First-principles data

Compound, Space group, Case, Method, Remark, Result
WMo5, C2/m, "(100) surface, 11.5 Å film", GGA-PBEsol, -, E_vac − E_F 4.17 eV
Te, Pm-3m, -, WC, -, density of states within about 0.2 eV of the Fermi energy 0.575 states/eV per atom; mean Fermi speed 15.65 10⁵ m/s
CdPbTe2, R3m, -, LDA, -, computed band gap 0.15 eV
Al2As2GaP, Imm2, "neutral Ga monovacancy, 30 atoms per supercell", PBE+D3(BJ), "doubtful: the moment doesn't fit the electron count, so bands are partly filled on this k-mesh", M_tot per cell 1.365 Bohr magnetons; max. atomic spin moment m_s 0.153 Bohr magnetons
B2Co2FeNi, Fmm2, "(110) surface plane, 5.4 Å thick film", BLYP, -, E_vac − E_F 4.13 eV
HgSn3, P6_3/mmc, "(0001) surface plane, 5.5 Å thick film", GGA-PBEsol, doubtful, density of states within about 0.2 eV of the Fermi energy 0.520 states/eV per atom
GeNiPd, Amm2, "(010) surface plane, 11.1 Å thick film", r²SCAN, -, density of states within about 0.2 eV of the Fermi energy 0.370 states/eV per atom
B5LaP, P4mm, "(110) surface plane, 11.9 Å thick film", GGA-PBE, "doubtful: the cells may differ in a second way, such as a distortion that only some of them made, so their differences needn't come from the stated change", E_vac − E_F 3.93 eV